Simulation summary

VMnCoIr (Pmmm) / r²SCAN / number of 3d electrons per vanadium atom in filled states: 3.9 / occupied V 3d band center relative to the Fermi level: -2.51 eV / number of 3d electrons per manganese atom in filled states: 5.6 / occupied Mn 3d band center relative to the Fermi level: -2.86 eV / number of 3d electrons per cobalt atom in filled states: 7.8 / occupied Co 3d band center relative to the Fermi level: -2.41 eV